When a T-phase (P42/nmc) Hf<sub>0.5</sub>Zr<sub>0.5</sub>O<sub>2</sub> (001) film with 2 layers of metal ions and vacuum on both sides (indices defined for lattice constants 3.6, 3.6, 5.2 Å, hafnium and zirconium occupying alternate planes, double-sided adsorption with 2 H<sub>2</sub>O per side in a 26 Å² cell) is calculated with r²SCAN on r²SCAN+rVV10 geometries (remark: not checked against measurements), the E<sub>rel</sub> of the parent crystal (reference: bulk monoclinic P21/c) is 113.7 meV per cation.
When a Pca2_1 HfO<sub>2</sub> (101) slab in vacuum (7 cation layers) (bulk P ∥ c, clean slab) is calculated with LDA on r²SCAN+rVV10 geometries (remark: not checked against measurements), the E<sub>rel</sub> of the parent crystal (reference: bulk monoclinic P21/c) is 48.6 meV per cation.
When a T-phase (P42/nmc) ZrO<sub>2</sub> (112) film with 8 layers of metal ions and vacuum on both sides (indexed with a = 3.6 Å, b = 3.6 Å, c = 5.2 Å, coverage of 1 NH<sub>3</sub> per 37 Å² on each surface) is calculated with one-shot HSE06 on r²SCAN+rVV10 orbitals and geometries (remark: not checked against measurements), the E<sub>rel</sub> of the parent crystal (reference: bulk monoclinic P21/c) is 96.6 meV per cation.